Calculated properties

ScRhGe in Pnma, No. 62
functional: r²SCAN+rVV10
highest ⁴⁵Sc NQR frequency: 1.89 MHz